Simulation summary

Sr2PdO3 (Immm), neutral O vacancy, O-rich by DFT-r2SCAN → energy of formation 3.11 eV
hexagonal Al$_4$SiC$_4$, neutral vacant Si site ($\mathrm{Vac_{Si}}$), Si-rich by DFT-r2SCAN → energy of formation 6.75 eV
Hf$_5$TiN$_6$ (C2/m, #12), neutral vacant N site ($\mathrm{Vac_{N}}$), N-rich by DFT-r2SCAN → energy of formation 3.45 eV
Y$_4$Ni$_4$Ga (C2/m, #12), neutral vacant Y site ($\mathrm{Vac_{Y}}$), Y-rich by DFT-r2SCAN → energy of formation 2.65 eV
Cr3AlC2 (P-6m2), neutral Al vacancy, Al-rich by DFT-r2SCAN → energy of formation 2.48 eV
LaAuSb$_2$ (P4/nmm, #129), neutral vacant Sb site ($\mathrm{Vac_{Sb}}$), Sb-rich by DFT-r2SCAN → energy of formation 1.12 eV
MgSnN$_2$ (R$\bar{3}$m, #166), neutral vacant N site ($\mathrm{Vac_{N}}$), N-rich by r2SCAN+rVV10 → energy of formation 3.60 eV
InZr7N8 (Fm-3m), neutral N vacancy, N-rich by DFT-r2SCAN → energy of formation 2.26 eV
MgHg$_2$Cd$_2$Te$_5$ (C2, #5), neutral vacant Te site ($\mathrm{Vac_{Te}}$), Te-rich by DFT-r2SCAN → energy of formation 1.85 eV
Mg$_2$CdZnTe$_4$ (I$\bar{4}$2m, #121), neutral vacant Cd site ($\mathrm{Vac_{Cd}}$), Cd-rich by r2SCAN+rVV10 → energy of formation 3.28 eV
CaAgZn (C2/m, #12), neutral vacant Zn site ($\mathrm{Vac_{Zn}}$), Zn-rich by r2SCAN+rVV10 → energy of formation 0.94 eV
NiTa2O6 (P42/mnm), neutral O vacancy, O-rich by DFT-r2SCAN → energy of formation 6.08 eV